Simulation summary

As vacancy with added O near the Al₂O₃/As-terminated In₀.₅Ga₀.₅As(001) interface, 1.1 Å into the In0.5Ga0.5As from interface 1, the upper As-terminated (001) face of In0.5Ga0.5As against Al2O3
functional: r²SCAN
remark: one site in one model; not checked against measurements
passivation reaction energy (negative if exothermic) exchanging atoms with O2 molecules (Fermi level at mid-gap of In0.5Ga0.5As): -3.63 eV
passivation reaction energy (negative if exothermic) from H2O, releasing H2 (Fermi level at mid-gap of In0.5Ga0.5As): -1.14 eV

surface of dried amorphous SiO₂, with exposed Si atoms under strain and 1.4 free OH per square nanometre, C atom (bonded to H and 2 C; one of 3 alike) of intact adsorbed pyridine, coverage 0.69 per nm²
functional: HSE06 ΔSCF on r²SCAN+rVV10 geometries
remark: not checked against measurements; one small patch, and a learned potential made the glass; the surface is metastable, as it has a lower form; less sure, as electrons probably drifted into a level that the hole pulls down
core-level C 1s binding-energy shift (relative to C bonded to H and 2 C in gaseous pyridine, a mean over 3 such atoms): 1.23 eV

reaction Ni(tmeda)Cl2* → Ni(CH3N(CH2)CH2CH2N(CH3)CH3)Cl2* + H* on Al/Ni-terminated NiAl(110), tmeda: tetramethylethylenediamine
functional: RPBE//rev-vdW-DF2
remark: this method puts whole depositions too far uphill; may be bound too weakly, as this method favours another spin
reaction energy (each species adsorbed separately): 0.24 eV

2H-WS₂, C_{S}-V_{W} associate, 2H polytype, at the measured lattice, charge 0, C1 symmetry, local vibrational mode: the 4th highest of 6, mostly of atoms other than the defect's C
functional: r²SCAN
remark: may lie within the host's longitudinal optical band
harmonic wavenumber: 456 cm-1

Al3 Ru2 in No. 139, fluorine atoms randomly occupying ruthenium lattice sites, 6.0 per 100 lattice sites, or 15% of the Ru sites
functional: PBEsol
remark: many defects may have changed form on relaxing; not fully relaxed
root-mean-square displacement of the atoms from their lattice sites: 0.36 Å
largest principal strain against the perfect crystal at equal volume (in any cell, uncertain by up to 2 points): 0.5 %

β-Si3N4(0001) with 6.0 NH2 and 6.0 NH per nm², Si atom (in I3Si; bonded to 3 I, and to N of the surface) of the adsorbed product of the step N-H* + SiI4 → N-SiI3* + HI, coverage 0.67 per nm²
functional: PBEsol ΔSCF on r²SCAN+rVV10 geometries
remark: its lab check passed, but had no case like this; the product may have lower forms
core-level Si 2p3/2 binding energy (from the vacuum level of the adsorbate-free surface, calibrated to one measured line): 106.51 eV
core-level Si 2p3/2 binding-energy shift (relative to the substrate's own line): 1.96 eV

Pt1 Si1 in No. 62, MnP-type structure, axes b < a < c, in tension along [100], other stresses relaxed
functional: r²SCAN
remark: in r2SCAN the structure is unstable, or nearly so, even before it's strained
transverse strain (perpendicular to the load and to [010], at 1% tensile strain): -0.2 %
transverse strain (perpendicular to the load and to [010], at 2.5% tensile strain): -0.5 %
transverse strain (perpendicular to the load and to [010], at 5% tensile strain): -0.9 %
transverse strain (perpendicular to the load and to [010], at 7.5% tensile strain): -1.3 %
transverse strain (perpendicular to the load and to [010], at 10% tensile strain): -1.5 %
transverse strain (perpendicular to the load and to [010], at 11.5% tensile strain): -1.6 %

Si-site vacancy close to the SiO₂/4H-SiC interface, model 4 with SiO₂ on both polar faces, 6.4 Å into the 4H-SiC from interface 2, the C face, (000-1), of 4H-SiC against SiO2, at a site bonded to 4 C
functional: r²SCAN
remark: one site in one model; the defect moves or rebonds away from this site; the same calculation in HSE06 missed its lab check
transition level above valence band of 4H-SiC (+2/+1): 0.86 eV